First-principles data

triclinic Al7 B1 In24 N32 (space group P1)
functional: r2SCANh
heat of formation: -0.37 eV atom⁻¹

η-Hf3N2 (space group R-3m)
functional: r2SCAN, for its lowest face
E_surf: 1.81 J/m²
WF: 3.26 eV